Q: What does r2SCAN give for V_{Ba}^0 in cubic Y2BaO4 [#227] (28-atom supercell, elemental reference states)?
A: The defect formation energy is 9.13 eV.

Task: estimate the LDA result for the orthorhombic PtRb2Te2 (100) surface [#71] (film 10.0 angstroms in thickness) (remark: doubtful).
Answer: work function 3.63 eV

Task: estimate the HSE06 result for the (110) surface of RbHgF2Br [P21/m] (3.9 Å film).
Answer: electron affinity 3.37 eV

Task: estimate the HISS result for rhombohedral Ga2Zn2Pt2Sc [#166].
Answer: density of states within about 0.4 eV of the Fermi level 0.331 states/eV per atom

Q: What does PBEsol give for Rb2MnCu2Te4 [C2/m]?
A: The net moment is 0.39 μB per atom.

Q: What does TASK give for a film, in (0001) orientation, of Ir (~13 Å thick, outermost Ir replaced by Pd)?
A: The work function is 4.46 eV.

Q: What does SevenNet-0 (machine-learned potential) give for tetragonal Fe2Si [#123]?
A: The volume is 10.8 Å³ per atom.

Q: What does r2SCAN+rVV10 give for the rhombohedral Ni3PdSc4 (10-10) surface [#166] (film 6.5 angstroms in thickness)?
A: The density of states within about 0.2 eV of the Fermi level is 0.730 states/eV per atom.